When tetragonal SnCu2Ag2Ni8Sb3 [I4/mmm] is calculated with PET-OMat-S (machine-learned potential) (remark: doubtful: the cell and its end members may not have kept one structure), the energy of mixing from Ni4AgCuSn2 and Ni4AgCuSb2 in the P4/mmm structure is -1.497 meV/atom. We ran PBE on tetragonal Sn3Cu2Ag2Ni8Sb [I4/mmm] (remark: doubtful: it includes the strain energy of another functional's geometry) and found that its energy of mixing from Ni4AgCuSn2 and Ni4AgCuSb2 in the P4/mmm structure is -8.476 meV/atom.